DFT results

According to r2SCAN on HSE06 geometries, the (Sc_Si + Ga_Si) complex in 4H-SiC (P6_3mc) (4H polytype, charge -1, spin 1/2, on the hexagonal site of Si and the quasi-cubic site of Si, about Cs symmetry, nucleus: C with 3 Si at 1.84 to 1.85 Å and 1 Ga at 1.98 Å, 3.11 Å from the atom with the most spin, mean of 2 alike) has a Voronoi spin population of the atom of 0.032 electrons.
According to DD-PBE0 on HSE06 geometries, the (Zr_Hf + Si_Hf) complex in monoclinic HfO2 (P2_1/c) (charge +1, spin 1/2, about C1 symmetry, nucleus: Hf with 7 O at 2.02 to 2.39 Å, 2.07 Å from the atom with the most spin) has a Voronoi spin population of the atom of -0.014 electrons.